Computed values

With r²SCAN+rVV10, we obtain for the etch step (*C)3CF + HF(g) → (*C)2CF2 + *CH (HF breaking the C-C back bond) on diamond(111):F at one monolayer, one F bonded to each outermost C atom (cell area 0.88 nm²) (remark: charges from the smooth valence density) a total Bader charge of the gas-derived atoms at the transition state of -0.31 e and an overall Bader (AIM) charge on the atoms of gas-phase origin with the products adsorbed on the surface of -0.69 e.
Calculations on the etch step (*N)2SiF2 + HCl(g) → (*N)SiClF2 + *NH (HCl breaking the Si-N back bond; once the site has reacted with 1 HF; the site also has a dative bond to *NH2) on β-Si3N4(0001) at surface densities of 6.0 F nm⁻² and 6.0 NH nm⁻² (cell area 1.50 nm²) with r²SCAN+rVV10 (remark: charges from the smooth valence density) yield a total Bader charge of the gas-derived atoms at the transition state of -0.12 e.
With r²SCAN+rVV10, we obtain for the etch step *SbH + HF(g) → F (on 1 Ga) + *SbH-H (HF splitting its H-F bond; once the site has reacted with 1 HF) on clean (110) facet of GaSb (cell area 1.58 nm²) (remark: charges from the smooth valence density) a total Bader charge of the gas-derived atoms at the transition state of -0.59 e and an overall Bader (AIM) charge on the atoms of gas-phase origin with the products adsorbed on the surface of -0.97 e.
Calculations on the etch step PF3(g) → F (on 3 Y) + PF2 (on 1 O and 1 Y) (PF3 breaking its P-F bond) on bare bixbyite Y2O3(111) (1.94 nm² cell) with r²SCAN+rVV10 (remark: charges from the smooth valence density) yield an overall Bader (AIM) charge on the atoms of gas-phase origin with the products adsorbed on the surface of -0.18 e.